Calculated properties

1. BeP$_2$S$_6$ (space group Fdd2): TASK calculated excess of the least direct gap over the band gap in TASK 0.02 eV
2. VPO$_5$ (space group P2$_1$/m): TASK calculated excess of the least direct gap over the band gap in TASK 0.00 eV
3. K3Tl2Sn4 (space group Immm): TASK calculated excess of the least direct gap over the band gap in TASK 0.00 eV
4. Sc$_2$Ag$_3$AcO$_6$ (space group P6$_3$/mcm): TASK calculated excess of the least direct gap over the band gap in TASK 0.00 eV
5. SnCa$_2$S$_4$ (space group P2$_1$/m): TASK calculated excess of the least direct gap over the band gap in TASK 0.00 eV
6. MgTb$_2$S$_4$ (space group Fd-3m): TASK (remark: 4f levels left out) calculated excess of the least direct gap over the band gap in TASK 0.00 eV
7. NbSc$_3$Ag$_6$NdKO$_{12}$ (space group P312): TASK (remark: 4f levels left out) calculated excess of the least direct gap over the band gap in TASK 0.03 eV
8. Hf$_5$Ca$_2$O$_{12}$ (space group P-1): TASK calculated excess of the least direct gap over the band gap in TASK 0.13 eV